Relaxed structures from a DFT study of atomic Br adsorbed on Si-terminated Mo5Si3(110)

They can include metastable forms and reference structures, such as a clean host or a free molecule. Learned potentials proposed many of the starting structures, and made any amorphous part.

A slab (BrMo30Si24), relaxed in rev-vdW-DF2 with the first 21 atoms held:
55
Lattice="10.0396 0 0 -0.743 10.012 0 0 0 22.5" pbc="T T F"
Si 9.141 0.834 6
Si 7.344 2.503 6
Si 5.547 4.172 6
Si 3.75 5.84 6
Si 1.953 7.509 6
Si 0.156 9.178 6
Mo 6.842 0.161 7.01
Mo 1.4 1.508 7.01
Mo 3.248 3.498 7.01
Mo 7.846 4.845 7.01
Mo -0.346 6.835 7.01
Mo 4.251 8.183 7.01
Si 4.121 0.834 7.129
Si 0.527 4.172 7.129
Si 6.973 7.509 7.129
Mo 8.93 2.409 8.058
Mo 5.758 2.597 8.058
Mo 5.335 5.746 8.058
Mo 2.164 5.935 8.058
Mo 1.741 9.083 8.058
Mo 8.61 9.272 8.058
Mo 5.01 0.009 9.443
Si 0.774 0.828 9.38
Si 7.462 0.828 9.39
Mo 3.235 1.657 9.408
Mo 1.409 3.353 9.427
Si 3.879 4.172 9.38
Si 7.215 4.171 9.38
Mo -0.355 4.99 9.427
Mo 7.859 6.686 9.408
Si 0.28 7.515 9.38
Si 3.632 7.515 9.39
Mo 6.084 8.334 9.443
Mo 8.935 2.414 10.72
Mo 5.76 2.559 10.743
Mo 5.334 5.784 10.744
Mo 2.159 5.929 10.72
Mo 1.78 9.084 10.744
Mo 8.571 9.271 10.744
Mo 1.399 1.513 11.726
Mo 3.242 3.499 11.726
Mo 7.852 4.844 11.726
Mo -0.344 6.829 11.726
Si 4.053 0.897 11.774
Si 0.527 4.171 11.842
Si 7.041 7.445 11.774
Mo 6.839 0.158 11.863
Mo 4.255 8.185 11.863
Si 5.547 4.171 12.743
Si 0.155 9.177 12.742
Si 9.172 0.859 12.777
Si 7.366 2.535 12.777
Si 3.727 5.807 12.777
Si 1.923 7.484 12.777
Br 5.176 9.177 14.116

A slab (BrMo30Si24), relaxed in rev-vdW-DF2 with the first 21 atoms held:
55
Lattice="10.0396 0 0 -0.743 10.012 0 0 0 22.5" pbc="T T F"
Si 9.141 0.834 6
Si 7.344 2.503 6
Si 5.547 4.172 6
Si 3.75 5.84 6
Si 1.953 7.509 6
Si 0.156 9.178 6
Mo 6.842 0.161 7.01
Mo 1.4 1.508 7.01
Mo 3.248 3.498 7.01
Mo 7.846 4.845 7.01
Mo -0.346 6.835 7.01
Mo 4.251 8.183 7.01
Si 4.121 0.834 7.129
Si 0.527 4.172 7.129
Si 6.973 7.509 7.129
Mo 8.93 2.409 8.058
Mo 5.758 2.597 8.058
Mo 5.335 5.746 8.058
Mo 2.164 5.935 8.058
Mo 1.741 9.083 8.058
Mo 8.61 9.272 8.058
Mo 4.997 0.009 9.427
Si 0.775 0.837 9.377
Si 7.468 0.831 9.377
Mo 3.245 1.659 9.427
Mo 1.406 3.353 9.427
Si 3.88 4.189 9.38
Si 7.21 4.186 9.381
Mo -0.353 4.987 9.439
Mo 7.853 6.694 9.439
Si 0.289 7.495 9.381
Si 3.619 7.492 9.381
Mo 6.094 8.328 9.427
Mo 8.947 2.426 10.723
Mo 5.751 2.569 10.709
Mo 1.749 9.112 10.708
Mo 8.592 9.255 10.724
Mo 5.36 5.778 10.772
Mo 2.14 5.902 10.771
Mo 6.834 0.147 11.735
Mo 1.409 1.522 11.735
Mo 3.242 3.459 11.718
Mo 7.861 4.845 11.738
Mo -0.361 6.836 11.738
Mo 4.258 8.222 11.718
Si 4.121 0.834 11.846
Si 0.533 4.167 11.856
Si 6.967 7.514 11.856
Si 9.141 0.835 12.749
Si 7.35 2.496 12.748
Si 5.546 4.11 12.724
Si 1.953 7.571 12.724
Si 0.149 9.185 12.748
Si 3.75 5.841 12.804
Br 3.748 5.839 15.106
